First-principles data

We ran r2SCAN with semicore states on an In atom (bonded to 6 O at 2.03 to 2.23 Å) in amorphous oxide of In and Ga in the atomic ratio 1:1 (quenched sample no. 7, free of defects) (remark: such values missed their lab check, which had only other elements; a learned potential made the glass; the sign means little, as η is near 1) and found that its C_Q(¹¹⁵In) is 117 MHz.

We ran LAK on r2SCAN geometries on an In atom (bonded to 5 O; 3.90 Å from the defect) at interstitial H (charge +1; as a hydroxyl; nearest metals In at 2.5 Å, In at 2.6 Å, In at 2.7 Å, In at 2.8 Å and In at 3.2 Å) in amorphous oxide of In and Zn in the atomic ratio 5:1 (remark: such values missed their lab check, which had only other elements; a learned potential made the glass) and found that its C_Q(¹¹⁵In) is -175 MHz.

We ran LAK on r2SCAN geometries on an In atom (bonded to 6 O at 2.07 to 2.44 Å) in amorphous oxide of In and Zn in the atomic ratio 2:1 (quenched sample no. 3, free of defects) (remark: such values missed their lab check, which had only other elements; a learned potential made the glass) and found that its C_Q(¹¹⁵In) is -176 MHz.

When an In atom (bonded to 5 O at 2.06 to 2.27 Å) in amorphous oxide with a metal composition of In:Ga:Zn = 3:2:1 (quenched sample no. 3, free of defects) is calculated with r2SCAN with semicore states (remark: such values missed their lab check, which had only other elements; a learned potential made the glass), the C_Q(¹¹⁵In) is -298 MHz.

We ran r2SCAN on an In atom (bonded to 5 O; 3.22 Å from the defect) at interstitial H (charge +1; as a hydroxyl; nearest metals Ga at 2.3 Å, Ga at 2.6 Å, In at 2.6 Å, In at 3.0 Å and Ga at 3.0 Å) in amorphous oxide with a metal composition of In:Ga:Zn = 2:3:1 (remark: such values missed their lab check, which had only other elements; a learned potential made the glass) and found that its C_Q(¹¹⁵In) is 167 MHz and its electric-field-gradient (EFG) asymmetry η is 0.87.

When an In atom (bonded to 6 O at 2.05 to 2.62 Å) in amorphous oxide of In and Ga in the atomic ratio 3:1 (quenched sample no. 5, free of defects) is calculated with r2SCAN with semicore states (remark: such values missed their lab check, which had only other elements; a learned potential made the glass; the sign means little, as η is near 1), the C_Q(¹¹⁵In) is 305 MHz.

When an In atom (bonded to 6 O; 3.49 Å from the defect) at interstitial H (charge +1; as a hydroxyl; nearest metals Zn at 2.2 Å, Zn at 2.5 Å, In at 2.7 Å, In at 2.8 Å and Zn at 2.8 Å) in amorphous In-Zn oxide (In:Zn = 1:3) is calculated with LAK on r2SCAN geometries (remark: such values missed their lab check, which had only other elements; a learned potential made the glass; the sign means little, as η is near 1), the C_Q(¹¹⁵In) is -200 MHz.

We ran LAK on r2SCAN geometries on an In atom (bonded to 6 O; 3.50 Å from the defect) at interstitial H (charge +1; as a hydroxyl; nearest metals In at 2.5 Å, Ga at 2.6 Å, Zn at 2.6 Å, In at 2.6 Å and In at 2.7 Å) in amorphous In-Ga-Zn oxide (In:Ga:Zn = 3:1:1) (remark: such values missed their lab check, which had only other elements; a learned potential made the glass) and found that its C_Q(¹¹⁵In) is 273 MHz.

We ran r2SCAN with semicore states on an In atom (bonded to 5 O at 2.06 to 2.19 Å) in amorphous oxide of In and Ga in the atomic ratio 2:1 (quenched sample no. 4, free of defects) (remark: such values missed their lab check, which had only other elements; a learned potential made the glass) and found that its C_Q(¹¹⁵In) is -170 MHz.

When an In atom (neighbours O at 2.07, 2.09, 2.14 and 2.24 Å; H at 1.80 Å; nearest metal Zn at 2.92 Å; 1.8 Å from the defect) at interstitial H (charge -1; as H on metal; nearest metals In at 1.8 Å, In at 1.9 Å, Zn at 2.8 Å, Ga at 2.9 Å and Zn at 3.2 Å) in amorphous oxide with a metal composition of In:Ga:Zn = 5:1:3 is calculated with LAK on r2SCAN geometries (remark: such values missed their lab check, which had only other elements; a learned potential made the glass; usually not the lowest form at this charge), the C_Q(¹¹⁵In) is -185 MHz and the electric-field-gradient (EFG) asymmetry η is 0.11.

We ran r2SCAN on an In atom (bonded to 5 O; 2.67 Å from the defect) at interstitial H (charge +1; as a hydroxyl; nearest metals Ga at 2.2 Å, Zn at 2.4 Å, Zn at 2.4 Å, Zn at 2.5 Å and In at 2.7 Å) in non-crystalline InGaZnO4 formed by cooling at 3 kelvin per picosecond (remark: such values missed their lab check, which had only other elements; a learned potential made the glass) and found that its C_Q(¹¹⁵In) is -214 MHz and its electric-field-gradient (EFG) asymmetry η is 0.69.

We ran LAK on r2SCAN geometries on an In atom (bonded to 6 O; 2.99 Å from the defect) at interstitial H (charge -1; as a hydroxyl; nearest metals In at 2.5 Å, In at 2.5 Å, Zn at 2.5 Å, In at 2.8 Å and In at 3.0 Å) in amorphous oxide with a metal composition of In:Ga:Zn = 4:1:1 (remark: such values missed their lab check, which had only other elements; a learned potential made the glass; metals trap two of the electrons, and in HSE06 such forms are almost never as stable as charge +1; includes a lasting rearrangement of the glass; the sign means little, as η is near 1) and found that its C_Q(¹¹⁵In) is -110 MHz.

We ran r2SCAN with semicore states on an In atom (bonded to 6 O at 2.09 to 2.53 Å) in amorphous oxide of In and Zn in the atomic ratio 1:2 (quenched sample no. 7, free of defects) (remark: such values missed their lab check, which had only other elements; a learned potential made the glass) and found that its C_Q(¹¹⁵In) is 394 MHz.

We ran LAK on r2SCAN geometries on an In atom (bonded to 6 O; 2.53 Å from the defect) at an O vacancy (charge +2; the missing O was bonded to 4 In; nearest metals In at 2.4 Å, In at 2.4 Å, In at 2.4 Å, In at 2.5 Å and In at 3.1 Å) in In2O3 with an amorphous structure (remark: such values missed their lab check, which had only other elements; a learned potential made the glass) and found that its C_Q(¹¹⁵In) is 183 MHz.